{"compound": "BaAg2In2", "space_group": "P4/nmm", "system": "(100) surface, 7.2 Å film", "method": "HSE06", "density of states N(E) averaged over approximately EF ± 0.2 eV [states/eV per atom]": 0.589}
{"compound": "Ni3PtTiSi3", "space_group": "Cmm2, orthorhombic", "method": "HSE06", "remark": "doubtful: it includes the strain energy of another functional's geometry", "alloy formation enthalpy from the Cmm2 parent compounds Ni4TiSi3 and Pt4TiSi3 [meV/atom]": 47.42}
{"compound": "ScMnSi", "space_group": "Pnma, orthorhombic", "method": "HISS", "magnetic moment [μB per atom]": 1.27}
{"compound": "Hf4AuSiC2", "space_group": "Amm2, orthorhombic", "method": "r²SCAN+D3(BJ)-ATM", "volume per atom [Å³/atom]": 15.8}
{"compound": "ordered inverse spinel dimagnesium titanate", "method": "r²SCAN+D3(BJ)", "computed largest eigenvalue gap in the neighborhood of the Fermi level [eV]": 3.981, "computed occupied-unoccupied gap [eV]": 3.981}
{"compound": "Lu2C3N6", "space_group": "R32, rhombohedral", "system": "Ge substituting for N, 1 in 18", "method": "GGA-PBEsol", "total spin magnetic moment of the cell [μB]": 1, "largest on-site spin moment [μB]": 0.088}
{"compound": "AgAl3", "space_group": "Pmmn, orthorhombic", "system": "(010)-oriented surface, 8.0 Å film", "method": "r²SCAN", "work function φ [eV]": 4.43}
{"compound": "InGa3Al3Sb7", "space_group": "Imm2, orthorhombic", "system": "neutral Al on the Ga site (site 2 of 3), 28-atom cell", "method": "HSE06", "computed largest eigenvalue gap in the neighborhood of the Fermi level [eV]": 1.187, "computed occupied-unoccupied gap [eV]": 1.187}
{"compound": "NbSnS2Se2", "space_group": "P-1, triclinic", "method": "r²SCAN+SOC", "density of states N(E) averaged over approximately EF ± 0.4 eV [states/eV per atom]": 0.365}
{"compound": "PbSnS2", "space_group": "Pmmn, orthorhombic", "system": "(100)-oriented surface, 4.1 Å film", "method": "r²SCAN", "ionization energy [eV]": 4.99}
{"compound": "ZrNbW4", "space_group": "F-43m", "system": "neutral W vacancy, 24-atom cell, from the pure elements", "method": "LDA", "remark": "doubtful: it includes the strain energy of another functional's geometry", "energy of formation [eV]": 3.94}
{"compound": "MnFe4Al3", "space_group": "P4/mmm, tetragonal", "system": "Zn substituting for Al (8-fold site), 1 in 12", "method": "GGA-PBEsol", "energy of substitution [eV]": 1.23}